{"formula": "scandium digermanide", "sg": "Cmcm, #63", "xc": "PBEsol", "G-modulus [GPa]": 64, "Young's modulus of elasticity [GPa]": 155}
{"formula": "V3Sn", "sg": "Cmcm", "xc": "PBEsol", "magnetic moment [μB/atom]": 0.00}
{"formula": "barium lutetium oxide (Ba3Lu4O9)", "sg": "R3, #146", "xc": "HSE06, on the structure from r²SCAN", "optical dielectric constant ε∞ calculated with HSE06": 3.76}
{"formula": "Ca2TeCl2", "sg": "R-3m, #166", "xc": "HSE06+D3", "calculated smallest direct gap [eV]": 3.90, "calculated density [g/cm^3]": 3.28, "energy above the convex hull of competing phases [meV/atom]": 56}
{"formula": "CuAl3Sb2Te2", "sg": "P-4m2, #115", "xc": "HSE06", "magnetic moment [μB/atom]": 0.00}
{"formula": "sodium magnesium tin telluride (Na2MgSnTe4)", "sg": "I-42m, #121", "xc": "r²SCAN+rVV10", "calculated density [g/cm^3]": 4.75, "energy above the convex hull of competing phases [meV/atom]": 12, "E_coh [eV atom⁻¹]": 2.96}
{"formula": "kesterite Ag2ZnGeS4", "xc": "AMSET without the carriers' screening of phonons (r²SCAN's bands fitted to HSE06's, with spin-orbit coupling)", "relative contribution of polar optical phonons to hole scattering in the pure crystal at 600 K [%]": 83, "AMSET peak σS² along the most favorable axis divided by σS² along the least favorable axis at equal p-type doping and 600 K": 1.6, "AMSET best-axis power factor S²σ at optimal hole doping at 600 K [μW/(cm K²)]": 12.5, "AMSET electrical conductivity at 600 K for a hole concentration of 10¹⁹ cm⁻³ [S/cm]": 8, "AMSET carrier mobility at a p-type doping level of 10¹⁹ cm⁻³ and T = 600 K [cm²/(V s)]": 5}
{"formula": "hexagonal close-packed titanium", "xc": "G₀W₀@r²SCAN", "G0W0 electron lifetime at 2 eV [fs]": 2.67, "mean free path for inelastic scattering of 2 eV electrons at the G0W0 level [nm]": 0.9, "mean free path for inelastic scattering of 5 eV electrons at the G0W0 level [nm]": 0.5, "τh at 2 eV (G₀W₀) [fs]": 2.8, "hole IMFP at 2 eV (G0W0) [nm]": 0.8}